Task: estimate the HSE06+D3 result for monoclinic InSb₃S₂Te₄ (space group Pm) (+1% biaxial strain in the (001) plane).
Answer: volume 30.5 Å³/atom